First-principles data

We ran r²SCAN+rVV10 on the (100) surface of LaZnNiGe2 [I-4m2] (4.1 Å film) and found that its density of states within about 0.2 eV of the Fermi level is 0.362 states/eV per atom.
When Ti4CuZn [P4/mmm, no. 123] is calculated with optPBE-vdW, the density of states within about 0.2 eV of the Fermi level is 0.942 states/eV per atom.
When Cr3Si4 [I4/mmm, no. 139] is calculated with DFT-PBEsol, the density of states within about 0.2 eV of the Fermi level is 0.384 states/eV per atom, the shear modulus (Hill average) is 163.2 GPa, the Young's modulus (Hill average) is 391.8 GPa, the elastic constant C11 is 339.8 GPa, the elastic constant C12 is 163.8 GPa and the elastic constant C13 is 129.8 GPa.
When CaMg5La4 [P4/mmm, no. 123] is calculated with DFT-r2SCAN, the density of states within about 0.2 eV of the Fermi level is 0.941 states/eV per atom.